Computed values

## chalcopyrite zinc germanium arsenide [I-42d, #122], Bi_As, site fraction 1/16
r2SCAN meta-GGA results
substitution energy E_sub: 1.12 eV

## Sn2In3AlMn6Zr [P-6m2, #187]
DFT (PBEsol) results
net magnetization: 0.94 μB/atom